HSE03 predicts that a two-dimensional crystal of SnBiGaSe4 (same cell size and shape as SnBiSbSe4) has a calculated band gap Eg of 0.4 eV.